Calculated properties

* zinc germanium dinitride (P2₁/c): DFT-PBE shortest distance from Zn to another atom 2.004 Å
* zinc silicon nitride (P2₁/c): DFT-PBE shortest distance from Zn to another atom 1.986 Å